Simulation summary

1. AgC6 in P6/mmm, on the lattice of CuC6: PBEsol average distance from each atom to its closest neighbor 1.548 Å
2. LuScSi2O7 in C2, +3.6% biaxial strain in the (100) plane: optB88-vdW (remark: doubtful) orientationally averaged effective hole mass (harmonic average) 3.876 m₀
3. HfSnTe2Se2 in C2, no. 5: GLLB-SC theoretical lowest direct bandgap 1.133 eV
4. GeSi5C6 in P3m1, no. 156, on the lattice of PbSi5C6: GFN1-xTB (tight binding) electron effective mass m* 0.69 m₀